Formula, Functional, Shortest distance across [Å]
tetragonal TaTe4(100)/cubic C(111), r2SCAN+rVV10, 2.20